DFT results

Sb_S in trigonal Hf₃SSe₃Te₂ (P3m1) (1-in-4 replacement) was studied in r2SCAN+D3(BJ), where its substitution energy E_sub equals 3.14 eV.

Within EAM (force field), the (100) face of orthorhombic Ag₄Cu (Cmcm) (slab thickness = 4.0 Å) is found to have a surface formation energy of 0.98 J m⁻².

The (100) face of tetragonal KAuTe₂ (P4/mbm) (slab thickness = 4.0 Å) was studied in LDA (remark: doubtful: it includes the strain energy of another functional's geometry), where its surface formation energy equals 0.23 J m⁻².

trigonal Eu₂H₃Cl (P-3m1) was studied in HSE, where its calculated largest Eg near the Fermi energy equals 1.435 eV, its calculated gap between the highest occupied and lowest unoccupied levels equals 1.435 eV and its maximum spin magnetic moment on a single atom equals 6.811 μ_B.

Within GGA-PBEsol, Bi substituting for Ca (site 3 of 3) in Ca3Gd4O9 (R3) (1 in 6) is found to have a substitution energy E_sub of 4.87 eV.

IrAsTe (P213) was studied in HISS, where its calculated E_gap equals 1.76 eV.

Within r2SCAN+D3(BJ)-ATM, N_P (q = 0) (site 2 of 3) in monoclinic In₆NP₃As₂ (Cm) (36-atom simulation cell, with respect to the elemental phases) is found to have an E_form of 1.32 eV.

rhombohedral InCrO₃ (R-3) was studied in r²SCAN, where its magnetic moment per atom equals 0.60 Bohr magnetons per atom.

The (11-20) face of trigonal Zr₄CSb₂As (P-3m1) (slab thickness = 9.0 Å) was studied in HSE12s (remark: doubtful: it includes the strain energy of another functional's geometry), where its surface formation energy equals 1.43 J m⁻².

Within HSEsol, Mg substituting for In in Au2InAl3 (P-4m2) (1 in 4) is found to have a density of states within about 0.4 eV of the Fermi energy of 0.266 states/eV per atom.

The (001) surface of AlNbO4 (P2/c) (7.3 Å film) was studied in LDA, where its E_vac − E_VBM equals 6.91 eV.

Ba substituting for Sr in SrIrIn2 (Cmcm) (1 in 8) was studied in r²SCAN, where its substitution energy E_sub equals 0.18 eV.